First-principles data

r2SCAN+rVV10 predicts that the band of the rock of CH3 bonded to Al (mixed with the motion of the slab's own bonds; 2 modes per cell) at the reacting site after the step O-SiMe3* + AlMe2(OiPr) → O-AlMe(OiPr)* + SiMe4 (earlier: SiMe3(NMe2) binds at O-H and loses NMe2 as HNMe2) on α-cristobalite SiO₂(101) slab bearing 4.9 single silanols (≡Si-OH) per square nanometer of surface (1.6 nm² cell) (remark: the product may have lower forms; less sure, as it couples to atoms that were held) has a contribution of the assigned motion to the band of 28 %. r2SCAN+rVV10 gives the band of the bend of OH bonded to two Hf (mixed with the rock of CH3 bonded to Si; the lower in wavenumber of 2 such; 2 modes per cell) at the reacting site after the step O-H* + SiMe3(NMe2) → O-SiMe3* + HNMe2 on a-HfO₂ surface at a coverage of 6.7 OH/nm² (1.2 nm² cell) (remark: one small patch, and a learned potential made the glass; the product may have lower forms) a contribution of the assigned motion to the band of 73 %. r2SCAN+rVV10 gives the band of the rock of CH3 bonded to Si (mixed with the rock of CH3 bonded to Ga; 2 modes per cell) at the reacting site after the step Ga(CH3)3(g) → Ga(CH3)2* + CH3* (at two bonded surface atoms (bare Si and bare Si)) on otherwise H-passivated (110) surface of Si (1.3 nm² cell) (remark: the product may have lower forms) a contribution of the assigned motion to the band of 72 %. r2SCAN+rVV10 predicts that the band of the Al-O stretch of O bonded to Al and Hf (one mode per cell) at the reacting site after the step HfCl3* → HfCl2* + Cl* (earlier: HfCl4 dissociates at its bond to Cl) on clean α-Al₂O₃(0001) surface (1.4 nm² cell) (remark: other bonds also changed, which the equation doesn't show; the product may have lower forms; less sure, as it couples to atoms that were held) has a contribution of the assigned motion to the band of 62 %. r2SCAN+rVV10 predicts that the band of the bend of CH bonded to two C and Mo (mixed with the bend of CH bonded to two C and two Mo; C-C stretch of CH bonded to two C and Mo; the 4th highest in wavenumber of 6 such; one mode per cell) at the reacting site after the step aniline → NHPh* + H* (aniline dissociates at a bond to H) on bare Mo(110) (1.1 nm² cell) (remark: the product may have lower forms) has a contribution of the assigned motion to the band of 41 %. r2SCAN+rVV10 predicts that the band of the skeletal bend at C bonded to O, two Ru and W (mixed with the skeletal bend at Ru bonded to C, O and 9 Ru; the 3rd highest in wavenumber of 3 such; one mode per cell) at the reacting site before the step W(CO)5* → W(CO)4* + CO* (earlier: W(CO)6 dissociates at its bond to CO) on bare Ru(0001) (1.0 nm² cell) has a contribution of the assigned motion to the band of 22 %. r2SCAN+rVV10 gives the band of the bend of CH bonded to two C and two Co (the lower in wavenumber of 2 such; one mode per cell) at the reacting site after the step aniline → NHPh* + H* (aniline dissociates at a bond to H) on bare cobalt (0001) substrate (0.8 nm² cell) (remark: the product may have lower forms) a contribution of the assigned motion to the band of 64 %. r2SCAN+rVV10 gives the band of the rock of CH3 bonded to Si (mixed with the antisymmetric Si-C stretch of CH3 bonded to Si; the lower in wavenumber of 2 such; 2 modes per cell) at the reacting site after the step O-H* + SiMe3(NMe2) → O-SiMe3* + HNMe2 on hydroxylated monoclinic ZrO2(-111), with 4.5 bridging OH per nm² (1.3 nm² cell) (remark: the product may have lower forms) a contribution of the assigned motion to the band of 61 %. r2SCAN+rVV10 gives the band of the umbrella of CH3 bonded to Si and W (mixed with the antisymmetric deformation of CH3 bonded to Si and W; 2 modes per cell) at the reacting site after the step SiMe3(NMe2) → SiMe3* + NMe2* on bare tungsten (110) substrate (1.1 nm² cell) (remark: the product may have lower forms) a contribution of the assigned motion to the band of 74 %. r2SCAN+rVV10 gives the band of the rock of NH2 bonded to Si (mixed with the antisymmetric Si-N stretch of NH bonded to two Si; 2 modes per cell) at the reacting site before the step N-H* + SiH3(NiPr2) → N-SiH3* + HNiPr2 on β-Si₃N₄(0001) with 6.0 NH₂/nm² and 6.0 NH/nm² (1.5 nm² cell) (remark: less sure, as it couples to atoms that were held) a contribution of the assigned motion to the band of 66 %. r2SCAN+rVV10 predicts that the band of the bend of OH bonded to two Zn (the higher in wavenumber of 2 such; one mode per cell) at the reacting site after the step O-H* + O-WF5* → (O)2WF4* + HF (earlier: WF6 binds at O-H and loses F as HF) on a-InGaZnO₄ surface at a coverage of 6.9 OH/nm² (1.2 nm² cell) (remark: one small patch, and a learned potential made the glass; the product may have lower forms) has a contribution of the assigned motion to the band of 79 %. r2SCAN+rVV10 gives the band of the skeletal bend at N bonded to two C and Mg (mixed with the Mg-N stretch of N bonded to two C and Mg; rock of CH3 bonded to N; one mode per cell) at the reacting site after the step SiMe3(NMe2) → SiMe3* + NMe2* on bare MgO(100) surface (1.4 nm² cell) (remark: the product may have lower forms) a contribution of the assigned motion to the band of 38 %.